DFT results

formula & space group & case & method & remark & result \\
\hline
alpha-Al2O3 & R-3c & Ga on Al's site next to Si on Al's site, in its lowest form at each charge & DFT-r2SCAN & not checked against measurements & lowest of the three principal elastic dipole components, charge +1, Fermi level pinned to the VBM (positive = lattice dilation) -2.4 eV; elastic dipole tensor, middle principal component, q = +1, E_F at VBM, positive if the defect expands the lattice -1.8 eV; largest eigenvalue of the defect force-dipole tensor at charge +1, with the Fermi level at the valence band edge (positive when the defect expands the lattice) 5.8 eV \\
ordered Hf0.5Zr0.5O2 & Pc & scandium–vacancy defect pair (Sc_{Hf}–V_{O}), ordered phase of the alloy, minimum-energy defect configuration at each q & DFT-HSE06 & not checked against measurements & lowest of the three principal elastic dipole components, charge +1, Fermi level pinned to the VBM (positive = lattice dilation) -5.3 eV; elastic dipole tensor, middle principal component, q = +1, E_F at VBM, positive if the defect expands the lattice 2.4 eV; largest eigenvalue of the defect force-dipole tensor at charge +1, with the Fermi level at the valence band edge (positive when the defect expands the lattice) 4.2 eV \\
diamond cubic Si & - & platinum–lithium defect pair (Pt_{Si}–Li_{i}), most favourable atomic arrangement for each defect charge & DFT-r2SCAN & the spin is unsure & lowest of the three principal elastic dipole components, charge -1, Fermi level pinned to the VBM (positive = lattice dilation) 0.0 eV; elastic dipole tensor, middle principal component, q = -1, E_F at VBM, positive if the defect expands the lattice 0.7 eV; largest eigenvalue of the defect force-dipole tensor at charge -1, with the Fermi level at the valence band edge (positive when the defect expands the lattice) 8.0 eV \\
zinc-blende ZnTe & - & tellurium vacancy (V_{Te}), most favourable atomic arrangement for each defect charge & DD-r²SCAN & not checked against measurements & lowest principal elastic dipole moment at charge 0 (positive sign: defect expands the lattice) -9.2 eV; middle principal value of the elastic dipole tensor P_ij at q = 0 (positive = expands the crystal) -2.4 eV; largest principal value of the elastic dipole tensor in charge state 0 (positive for lattice expansion) -1.6 eV \\
wurtzite AlN & P6_3mc & beryllium–zinc defect pair (Be_{Al}–Zn_{Al}), most favourable atomic arrangement for each defect charge & DFT-HSE06 & the pair may not be bound; not checked against measurements & lowest of the three principal elastic dipole components, charge -2, Fermi level pinned to the VBM (positive = lattice dilation) -10.4 eV; elastic dipole tensor, middle principal component, q = -2, E_F at VBM, positive if the defect expands the lattice 7.7 eV; largest eigenvalue of the defect force-dipole tensor at charge -2, with the Fermi level at the valence band edge (positive when the defect expands the lattice) 8.0 eV \\
wurtzite ZnO & - & lithium–lithium defect pair (Li_{Zn}–Li_{Zn}), most favourable atomic arrangement for each defect charge & HSEsol & not checked against measurements & lowest principal elastic dipole moment at charge 0 (positive sign: defect expands the lattice) -1.0 eV; middle principal value of the elastic dipole tensor P_ij at q = 0 (positive = expands the crystal) 2.2 eV; largest principal value of the elastic dipole tensor in charge state 0 (positive for lattice expansion) 5.7 eV \\
rutile SnO2 & - & indium–indium defect pair (In_{Sn}–In_{Sn}), most favourable atomic arrangement for each defect charge & HSEsol & the supercell may bias an open shell's anisotropy; not checked against measurements & lowest of the three principal elastic dipole components, charge -1, Fermi level pinned to the VBM (positive = lattice dilation) 8.0 eV; elastic dipole tensor, middle principal component, q = -1, E_F at VBM, positive if the defect expands the lattice 14.8 eV; largest eigenvalue of the defect force-dipole tensor at charge -1, with the Fermi level at the valence band edge (positive when the defect expands the lattice) 17.0 eV \\
diamond-cubic Ge & Fd-3m & S on Ge's site next to a vacancy of Ge, in its lowest form at each charge & DFT-HSE06 & - & lowest of the three principal elastic dipole components, charge +1, Fermi level pinned to the VBM (positive = lattice dilation) -17.8 eV; elastic dipole tensor, middle principal component, q = +1, E_F at VBM, positive if the defect expands the lattice -6.5 eV; largest eigenvalue of the defect force-dipole tensor at charge +1, with the Fermi level at the valence band edge (positive when the defect expands the lattice) 4.3 eV \\
quartz (SiO2) & P3_221 & magnesium–nitrogen defect pair (Mg_{Si}–N_{O}), most favourable atomic arrangement for each defect charge & DFT-r2SCAN & the supercell may bias an open shell's anisotropy; not checked against measurements & lowest of the three principal elastic dipole components, charge +2, Fermi level pinned to the VBM (positive = lattice dilation) -3.6 eV; elastic dipole tensor, middle principal component, q = +2, E_F at VBM, positive if the defect expands the lattice -0.1 eV; largest eigenvalue of the defect force-dipole tensor at charge +2, with the Fermi level at the valence band edge (positive when the defect expands the lattice) 7.6 eV \\
β-Ga2O3 & C2/m & Be on Ga's site next to Cl on O's site, in its lowest form at each charge & DFT-HSE06 & the supercell may bias an open shell's anisotropy; not checked against measurements & lowest of the three principal elastic dipole components, charge +1, Fermi level pinned to the VBM (positive = lattice dilation) 1.3 eV; elastic dipole tensor, middle principal component, q = +1, E_F at VBM, positive if the defect expands the lattice 3.1 eV; largest eigenvalue of the defect force-dipole tensor at charge +1, with the Fermi level at the valence band edge (positive when the defect expands the lattice) 6.7 eV \\
MgO & Fm-3m & lithium–nitrogen defect pair (Li_{Mg}–N_{O}), most favourable atomic arrangement for each defect charge & DD-r²SCAN & the supercell may bias an open shell's anisotropy; not checked against measurements & lowest of the three principal elastic dipole components, charge -1, Fermi level pinned to the VBM (positive = lattice dilation) 3.4 eV; elastic dipole tensor, middle principal component, q = -1, E_F at VBM, positive if the defect expands the lattice 4.0 eV; largest eigenvalue of the defect force-dipole tensor at charge -1, with the Fermi level at the valence band edge (positive when the defect expands the lattice) 4.0 eV \\
ZB GaAs & - & gallium–vacancy defect pair (Ga_{As}–V_{As}), most favourable atomic arrangement for each defect charge & DD-r²SCAN & - & lowest of the three principal elastic dipole components, charge -1, Fermi level pinned to the VBM (positive = lattice dilation) -9.4 eV; elastic dipole tensor, middle principal component, q = -1, E_F at VBM, positive if the defect expands the lattice -0.8 eV; largest eigenvalue of the defect force-dipole tensor at charge -1, with the Fermi level at the valence band edge (positive when the defect expands the lattice) 2.8 eV \\